Calculated properties

MoW$_2$NbS$_8$ (Imm2), neutral Mo on the W site (Mo$_{\mathrm{W}}$), 24-atom cell
functional: r2SCAN+D3(BJ)
average outward movement of the atoms coordinating the defect site: 0.003 angstrom
maximum change in position of a host atom: 0.007 angstrom

MnScGe (P4/nmm), (001) face, 13.4 Å film
functional: optB86b-vdW
work function φ: 3.41 eV

HgGa2S2Se2 (P1), neutral S vacancy (site 2 of 2), 35-atom cell
functional: sX-LDA
calculated largest energy gap near the Fermi level: 1.951 eV
calculated gap between the highest occupied and lowest unoccupied levels: 1.951 eV

TlAt (Fm$\bar{3}$m), (001) face, 3.5 Å film
functional: HISS
calculated min. direct gap: 3.021 eV

Pd$_3$VTi$_4$ (P4/mmm), (110) face, 10.2 Å film
functional: DFT-r2SCAN
remark: doubtful
DOS within ~0.2 eV of E$_F$: 0.931 states/eV per atom
near-E$_F$ spin polarization: 7.83 %
largest single-site spin moment (m$_{max}$): 2.223 μ_B

Bi$_2$Pd$_9$Pt (P4/mmm)
functional: DFT-PBEsol
DOS within ~0.4 eV of E$_F$: 0.992 states/eV per atom

kyanite (Al2SiO5) (P-1), Mn substituting for Al (site 4 of 4), 1 in 8
functional: N12
total magnetic moment per cell: 4 μ_B
largest single-site spin moment (m$_{max}$): 3.547 μ_B

GaY$_2$Si$_2$ (Immm), (100) face, 4.0 Å film
functional: DFT-PBEsol
surface energy σ: 1.36 J/m^2

rhombohedral Ni$_3$C, substitutional Ta on the Ni site (Ta$_{\mathrm{Ni}}$), 4.17% Ta
functional: DFT-r2SCAN
lattice constant a: 4.591 angstrom
lattice constant c: 12.91 angstrom
mean distance between the dopant and its 2 nearest neighbours: 2.101 angstrom
atomic volume change ΔΩ/Ω$_0$: 2.540 %

Mn$_2$TaGe (Fm$\bar{3}$m), (110) face, 10.4 Å film
functional: DFT-PBEsol
DOS within ~0.2 eV of E$_F$: 0.709 states/eV per atom
near-E$_F$ spin polarization: -32.09 %
largest single-site spin moment (m$_{max}$): 2.025 μ_B

Ca2PtO4 (Pbam)
functional: DFT-PBEsol
E$_{form}$: -2.08 eV/atom

VNb$_2$Ta$_3$C$_6$ (C2/m)
functional: DFT-PBEsol
calculated electronic band gap: 0.00 eV

Mo$_3$Nb$_2$Hf$_3$C$_4$ (P3m1)
functional: DFT-HSE06
DOS within ~0.4 eV of E$_F$: 0.535 states/eV per atom

AuK$_2$Br$_5$ (C2/m)
functional: SevenNet-l3i5+D3(BJ) (machine-learned potential)
E$_{form}$: -1.16 eV/atom

Mo$_7$Ta (R$\bar{3}$m), (10$\bar{1}$0) face, 6.4 Å film
functional: PET-OMat-S (machine-learned potential)
surface energy σ: 2.98 J/m^2

ZrZn$_2$Ge$_2$ (Cmcm), (110) face, 11.2 Å film
functional: DFT-PBEsol
surface energy σ: 1.43 J/m^2